First-principles data

A 2D form of Mo2S3Se3W [Cm, #8] (1L) was studied in LAK (remark: doubtful: it includes the strain energy of another functional's geometry), where its formation energy per atom equals -0.74 eV atom⁻¹.
Within PBEsol+D3(BJ), ordered In0.5Ga0.5Sb [Cm, #8] (remark: doubtful: it includes the strain energy of another functional's geometry) is found to have a formation energy per atom of -0.01 eV atom⁻¹.
AlGa2P2Sb [P3m1, #156] was studied in PBE, where its formation energy per atom equals -0.27 eV atom⁻¹.
MgZn4S2O3 [Cm] was studied in r²SCAN, where its formation energy per atom equals -1.51 eV atom⁻¹.
Within r²SCAN, Ag4AuCu7Sn4 [P-43m, #215] is found to have a formation energy per atom of 0.09 eV atom⁻¹.
As3GaIn5P3 [Pm, #6] was studied in WC (remark: doubtful: it includes the strain energy of another functional's geometry), where its formation energy per atom equals -0.21 eV atom⁻¹.
O4VW [Cmmm, #65] was studied in PBE, where its formation energy per atom equals -2.12 eV atom⁻¹.
A 2D form of ordered As2Se2.5S0.5 was studied in PET-OMat-S+D3(BJ) (machine-learned potential), where its formation energy per atom equals 0.02 eV atom⁻¹.